Calculated properties

## MoMnCo6 [#38]
DFT (r2SCAN) results
remark: doubtful: the cells may be in different spin or electronic states, so their differences needn't come from the stated change
cell parameter a: 4.153 Å
lattice parameter b: 5.032 Å
cell parameter along the c axis: 8.713 Å
mass per unit volume: 9.200 g/cm3
mean nearest-neighbor separation: 2.483 Å

## Co3Al [#225], Ir_Co (next to 4 Al and 4 Co), 1/24 substitution
DFT (r2SCAN) results
cell parameter a: 5.682 Å
doped-site bond distance d_avg, averaged over the 8 nearest neighbours: 2.523 Å
relative variation of the volume per atom: 1.418 %